First-principles data

| crystal | space group | system | functional | redness minus yellowness (a* − b*) |
|---|---|---|---|---|
| tetragonal BaOsSi | P4/nmm | wavelength: 633, thickness: 10 | GGA-PBEsol | 4.6 |
| ZrFe3Ge2 | P63/mmc | - | r2SCAN meta-GGA | -4.8 |